DFT results

Compound	Space group	Case	Functional	Calculated widest gap near the Fermi level [eV]	Calculated gap between filled and empty levels [eV]
triclinic CoBiAsO<sub>5</sub>	P-1	neutral V<sub>O</sub> (site 1 of 5), 32-atom supercell	mBEEF	1.271	1.271
4H-GeC	P63mc	neutral Cu interstitial, 32-atom cell	DFT-PBEsol	1.852	0.000